DFT results

According to HSE06 hybrid DFT, As2Mg2Sr [I4/mmm] has a calculated band gap of 1.0 eV.